Simulation summary

1. monoclinic Bi2O2Se (C2/c), hydrogen interstitial: r²SCAN+rVV10 with HSE06 band edges trap level Et − Ev (+/0) 1.61 eV, trap depth Ec − Et (+/0) 0.00 eV
2. BaMgTe2O7 (Ama2), Cl on O's site, site 8c at 0.01 0.34 0.81: r²SCAN with HSE06 band edges trap level Et − Ev (+/−) 2.68 eV, trap depth Ec − Et (+/−) 1.13 eV
3. ScSbTe3 (Pnma), interstitial H: DFT-HSE06 trap level Et − Ev (+/−) 0.64 eV, trap depth Ec − Et (+/−) 0.51 eV
4. rhombohedral Ba2C6MgN6O6 (R-3), magnesium vacancy defect: DFT-HSE06 (remark: further charges may be stable) trap level Et − Ev (−/2−) 0.62 eV, trap depth Ec − Et (−/2−) 5.07 eV
5. CuAu-ordered AsGa2P (P-4m2), gallium vacancy defect: r²SCAN with HSE06 band edges trap level Et − Ev (2−/3−) 1.15 eV, trap depth Ec − Et (2−/3−) 0.75 eV
6. monoclinic N2O3Ti3 (Cm), oxygen vacancy defect, site 2a at 0.91 0 0.56: DFT-HSE06 (remark: further charges may be stable) trap level Et − Ev (2+/+) 2.43 eV, trap depth Ec − Et (2+/+) 0.55 eV
7. orthorhombic O3Sr2Zn (Pnma), zinc vacancy defect: r²SCAN with HSE06 band edges (remark: further charges may be stable) trap level Et − Ev (2+/+) 0.48 eV, trap depth Ec − Et (2+/+) 3.82 eV, trap level Et − Ev (−/2−) 1.44 eV, trap depth Ec − Et (−/2−) 2.86 eV
8. wurtzite GaN (P6_3mc), beryllium substituting for gallium neighboring zinc substituting for gallium: DFT-HSE06 (remark: the host may rearrange around Be_Ga–Zn_Ga(+1)) trap level Et − Ev (+/−) 0.50 eV, trap depth Ec − Et (+/−) 2.70 eV
9. wurtzite AlN (P6_3mc), scandium substituting for aluminum neighboring an aluminum vacancy defect: DFT-r2SCAN (remark: Sc_Al–v_Al can rearrange into a lower defect) trap level Et − Ev (+/0) 0.26 eV, trap level Et − Ev (0/−) 1.29 eV, trap level Et − Ev (−/2−) 1.96 eV, trap level Et − Ev (2−/3−) 2.27 eV
10. trigonal CaSb2Zn2 (P-3m1), oxygen substituting for antimony: r²SCAN+rVV10 with HSE06 band edges (remark: further charges may be stable) trap level Et − Ev (0/−) 0.01 eV, trap depth Ec − Et (0/−) 0.49 eV
11. α-Al2O3, arsenic substituting for aluminum: r²SCAN with HSE06 band edges trap level Et − Ev (2+/0) 3.67 eV, trap depth Ec − Et (2+/0) 4.42 eV, trap level Et − Ev (0/−) 6.17 eV, trap depth Ec − Et (0/−) 1.92 eV, trap level Et − Ev (−/2−) 6.64 eV, trap depth Ec − Et (−/2−) 1.46 eV
12. triclinic P6Rb4Se18Th2 (P-1), nitrogen substituting for selenium, site 2i at 0.11 0.27 0.83: DD-RSH-CAM (remark: further charges may be stable) trap level Et − Ev (+/−) 0.85 eV, trap depth Ec − Et (+/−) 1.95 eV